Simulation summary

According to r²SCAN+rVV10, hexagonal Ta3Te5 [P63/mmc] has a density of 9.53 g/cm³, an energy above competing phases of 148 meV/atom, a cohesive energy of 4.97 eV/atom and a states at Fermi level of 0.51 per eV per atom. At the DFT-r2SCAN level, InGa2Ge3 [R3m] shows a density of 5.61 g/cm³, an energy above competing phases of 67 meV/atom, a cohesive energy of 3.22 eV/atom and a states at Fermi level of 0.20 per eV per atom. According to DFT-r2SCAN, ScW4B [Pmmn] has a density of 14.23 g/cm³, an energy above competing phases of 64 meV/atom, a cohesive energy of 7.18 eV/atom and a states at Fermi level of 0.43 per eV per atom. At the r²SCAN+U level, Cu2NiO3 [P2/c] shows a density of 6.47 g/cm³ and an energy above competing phases of 39 meV/atom.